DFT results

r2SCAN gives the (001) face of HoPtAl (Pnma, #62) (Ho-terminated, with Pt beneath) a vacuum work function of 3.30 eV. r2SCAN+rVV10 predicts that the (0001) surface of TaSe (R-3m) (ending in Se over Ta) has a surface energy γ of 0.20 J m-2. r2SCAN with HSE06 band edges gives an oxygen vacancy (V_O) in O3-NaRhO2 (R-3m, #166) an emission linewidth at room temperature for hole capture by the -1 charge state of 0.40 eV. r2SCAN+U predicts that the (12-1) surface of BaMgMnF7 (P21/c) (ending in half a plane of F over half a plane of F and F) has an energy of occupied surface states above the valence band maximum of 0.73 eV and an isotropic part of the surface stress tensor (positive for tension) of 0.3 N/m. HSE06 gives the hydrogen interstitial (H_i) in 2H-WSe2 a defect magnetic moment μ in the q = +1 state of 0 μB and a defect magnetic moment μ in the q = 0 state of 1 μB. HSE06 gives the (0001) face of NiIrF6 (P-31c, #163) (terminated by 3 F, with Ir beneath, from the bulk band edges) an electron affinity of 7.84 eV. HSE06 gives indium incorporated on the tin sublattice (In_Sn) in Ba3Sn2 (P4_32_12, #96) an E(+1/0) - E_VBM of 0.19 eV, a donor ionization energy (+1/0) of 0.57 eV, an acceptor ionization energy (0/-1) of 0.35 eV and an E_CBM - E(0/-1) of 0.40 eV. r2SCAN+rVV10 predicts that a neutral tellurium vacancy (V_Te) in ordered CdTe0.2S0.8 (I-4m2, #119) (Te-rich) has an unrelaxed defect formation energy of 3.07 eV and a net magnetic moment change Δμ of 0.0 μB. r2SCAN gives the (10-12) face of Ba2SrO3 (P-3m1, #164) (Ba2SrO3-terminated, with Ba2SrO3 beneath, from the bulk band edges) an ionization potential (IP) of 3.59 eV. r2SCAN+U+rVV10 predicts that the (010) face of Cs5FeO4 (P2_1/c, #14) (Cs-terminated, with Cs and Cs beneath, from the bulk band edges) (remark: The ionisation energy lies outside the usual range, so it may be wrong) has an electron affinity of -0.46 eV. r2SCAN gives a neutral vanadium vacancy (Vac_V) in VSe (P6_3/mmc, #194) (V-rich) an unrelaxed defect formation energy of 1.69 eV. r2SCAN+rVV10 predicts that the (001) face of Ga2AlSb3 (I-4m2, #119) (terminated by a half layer of Ga, with Sb and Al beneath, from the bulk band edges) has an ionization potential (IP) of 4.60 eV. r2SCAN gives a neutral gold vacancy (V_Au) in C1b MnAuSn (Au-rich) an unrelaxed defect formation energy of 2.08 eV and a net magnetic moment change Δμ of -0.3 μB. r2SCAN with HSE06 band edges predicts that fluorine incorporated on the oxygen sublattice (F_O) in MgSeO4 (Pnma, #62) (crystallographic site 8d, x/a = 0.12, y/b = 0.05, z/c = 0.33) has an E(+1/-1) - E_VBM of 2.79 eV and an E_CBM - E(+1/-1) of 2.83 eV. HSE06 predicts that the (101) face of Al2GeS (I-42d, #122) (terminated by a half layer of Al, with S, Al and Ge beneath, from the bulk band edges) has an electron affinity of 3.46 eV. r2SCAN with HSE06 band edges gives K on Ba's site in Ba3SrZn2W2O12 (R3m) (site 3a at 0 0 0.25) a free-to-bound emission linewidth at room temperature (electron capture in charge state 0) of 0.69 eV. r2SCAN predicts that the (11-20) face of high quartz (SiO2) (terminated by a half layer of Si, with 2 O beneath, from the bulk band edges) has an ionization potential (IP) of 8.27 eV. In experiments on SiO2 (amorphous), the ionisation energy is 9.4 eV. r2SCAN predicts that the (103) surface of YPd5Al2 (I4/mmm) (ending in Pd over Pd and Pd) has a vacuum work function of 4.42 eV. r2SCAN predicts that the (110) surface of FeSi2 (Cmce) (ending in Si over Si and Si, from the bulk band edges) has an electron affinity of 4.07 eV. r2SCAN predicts that the vacancy–vacancy complex (V_O–V_Ti) in rutile TiO2 (P4_2/mnm, #136) (remark: sensitive to the host's soft mode; the host may rearrange around v_O–v_Ti(+1)) has an E(+1/-2) - E_VBM of 0.32 eV. r2SCAN+rVV10 gives C22H28MnN4O6 (P-1, #2) a net magnetic moment μ of 0.08 μB/atom. HSE06 predicts that the (111) surface of Cs2KMoF6 (Fm-3m) (ending in half a plane of K over Cs, from the bulk band edges) has an ionization potential (IP) of 3.10 eV. r2SCAN predicts that the (01-11) face of Ir3Si2 (P-3m1, #164) (Si-terminated, with 3 Ir beneath) has a surface energy γ of 2.15 J m-2. RPA+ on r2SCAN's orbitals gives N migration by the interstitial mechanism in ZrO2 (tetragonal, charge +3) (remark: The lowest form's or the saddle's largest moves, in the smaller cell and then in HSE06, add up to over 0.8 Å, so HSE06's value is less sure; this method missed its lab check) a migration energy Em for 3D transport of 0.92 eV. r2SCAN gives the (001) surface of Cr3GaN (P-4m2) (ending in Cr over N) a vacuum work function of 4.20 eV. DD-RSH-CAM gives interstitial H in K4GeSe4 (P-43n) (remark: further charges may be stable) an E(+1/-1) - E_VBM of 3.13 eV and an E_CBM - E(+1/-1) of 1.30 eV. r2SCAN+rVV10 predicts that IrPSeS3 (C2/m, #12) has a cell volume per atom of 20.8 A^3/atom. r2SCAN predicts that Co migration by the interstitial mechanism in YOF (R-3m) (rhombohedral, charge +1, unpaired electrons: 2) (remark: In r2SCAN the search met a form with two or more host atoms on other elements' sites, 1.6 eV under the path's top) has a migration energy in the (0 0 1) plane of 2.12 eV and a three-dimensional diffusion barrier (upper limit) of 2.92 eV. DD-RSH-CAM predicts that a niobium-on-silver antisite defect (Nb_Ag) in AgNb3O8 (Ibam, #72) has an E(+4/+3) - E_VBM of 2.66 eV and an E_CBM - E(+4/+3) of 1.11 eV. r2SCAN gives the (100) surface of NbIr3 (Pm-3m) (ending in NbIr over 2 Ir and, on the other side, ending in 2 Ir over NbIr) a mean surface energy γ of 3.41 J m-2 and a half the trace of the mean surface stress tensor (tensile positive) of 3.4 N/m. HSE06 gives Ag2PdBr8 (C2/m, #12) a calculated single-layer band gap of 1.45 eV. r2SCAN predicts that the (111) surface of Nb3Cr3N (Fd-3m) (ending in 3 Nb over CrN3 and, on the other side, ending in 3 Cr over 3 Nb) has a mean surface energy γ of 2.37 J m-2 and a half the trace of the mean surface stress tensor (tensile positive) of 0.8 N/m.